{"compound": "Sn-segregated Cu(001)/TiN(001) coincidence interface", "system": "substituting on the most compressed Cu site, one solute atom per 0.83 nm², matched at 13:9 surface cells, rotated by 33.7°, TiN strained by 1.5% and 1.5%", "method": "r²SCAN", "remark": "not checked against measurements; an idealized interface, with no sites tried inside the TiN", "E_seg vs. substitutional solute in bulk Cu (E_seg < 0: segregation favored) [eV]": -0.33}